PBE predicts that Fe7Co3Pd3Ni (space group P4mm, no. 99) ((001) in-plane biaxial strain of +1.2%) (remark: doubtful: the average over energy may be far from the value at the Fermi level itself, and can even change the other way) has a density of states within about 0.4 eV of the Fermi level of 0.915 states/eV per atom and a spin polarisation near the Fermi level of -66.96 %.
PBE gives AgCuAl2 (space group P2/m, no. 10) a transverse speed of sound in a polycrystal of 2.187 km/s and an elastic Debye temperature of 294.8 K.
MACE-MPA-0 (machine-learned potential) gives Ti2SiGe (space group Pmmm, no. 47) (-2% [001] uniaxial strain) an energy relative to the unstrained cell of 1.428 meV/atom and a uniaxial stress, positive in tension of -1.413 GPa.
PBE gives Ge3As4 (space group P-43m, no. 215) a volume of 24.2 Å³/atom.
PET-OMAD-S (machine-learned potential) gives Sc4In3N7 (space group R-3m, no. 166) (29% unlike-species pairs, R-3m ordering) a formation energy of -1.11 eV/atom.
PET-OMat-S (machine-learned potential) predicts that Rb5Ag3 (space group P3m1, no. 156) (remark: without LO-TO splitting) has a highest zone-center phonon of 108 cm-1.
PBEsol gives NbC (space group P-6m2, no. 187) (in the unit cell of NbN) an elastic constant C13 of 188.1 GPa, an elastic constant C33 of 841.6 GPa and an elastic constant C44 of 66.57 GPa.
RPBE predicts that NiAg2In (space group P3m1, no. 156) (at 8 gigapascals) has a calculated band gap of 0.00 eV.
MACE-MPA-0+D3(BJ) (machine-learned potential) predicts that Ta2SnTiO8 (space group I-42m, no. 121) has a formation energy of -2.66 eV/atom.
LAK gives PbGe (space group P63mc, no. 186) ((11-20) in-plane biaxial strain of +0.75%) a calculated band gap of 0.00 eV.
PET-OMAD-S (machine-learned potential) gives InBN2 (space group P3m1, no. 156) a volume of 10.5 Å³/atom.
LDA predicts that a sheet of HfTiSe2Te2 has a work function of 5.13 eV.
LDA predicts that fcc Ag has an elastic constant C44 of 57.58 GPa. Experimentally, Ag (Fm-3m) has a C44 of 46 GPa (single crystal, 300 K).
LDA gives InGa2AlP4 (space group Pm, no. 6) a formation energy of -0.39 eV/atom.
PBEsol gives CdIn4As4S (space group R3m, no. 160) a formation energy of -0.27 eV/atom.
RPBE predicts that InGaAl2O6 (space group R3) has a volume of 10.4 Å³/atom.
PBEsol gives GeSiO4 (space group Cmmm, no. 65) ((001) in-plane biaxial strain of +1%) (remark: without LO-TO splitting) a highest zone-center phonon of 853 cm-1.
SevenNet-0 (machine-learned potential) gives Mg2HfSnO6 (space group R3, no. 146) a lowest optical phonon at the zone centre (negative if imaginary) of 159.3 cm⁻¹.
PBEsol gives TaW2Mo2C5 (space group P3m1) (at 3 GPa) a density of states within about 0.2 eV of the Fermi level of 0.287 states/eV per atom.
PBEsol gives Cu2ScAlO4 (space group C2/m, no. 12) (-1% [010] uniaxial strain) an energy relative to the unstrained cell of 0.818 meV/atom and a uniaxial stress, positive in tension of -2.091 GPa.
PET-OMat-S (machine-learned potential) gives MnFe2PtPd8 (space group Pmm2, no. 25) (remark: without LO-TO splitting) a highest zone-center phonon of 208 cm-1.
r2SCAN predicts that Ta3NbN4O4 (space group Cm, no. 8) (remark: doubtful) has an electron effective mass of 1.26 m_e.
MACE-MPA-0 (machine-learned potential) gives NbRu3O8 (space group Cmmm, no. 65) (remark: without LO-TO splitting) a highest zone-center phonon of 643 cm-1.
r2SCAN gives thortveitite-type Cd2V2O7 ((001) in-plane biaxial strain of -2.4%) an electron effective mass of 1.66 m_e.